We ran HSE06 on N_Ge in diamond-cubic germanium [Fd-3m] (at the measured lattice, charge 0, spin 1/2, about C3v symmetry, nucleus: Ge with 4 Ge at 2.45 to 2.47 Å, 6.35 Å from the atom with the most spin, mean of 6 alike) (remark: probably depends on the cell's size; sensitive to the k-mesh; the isotropic part lacks core polarization) and found that its isotropic ⁷³Ge hyperfine coupling a is -11.2 MHz and its axial ⁷³Ge hyperfine coupling b (A∥ = a + 2b) is -0.35 MHz.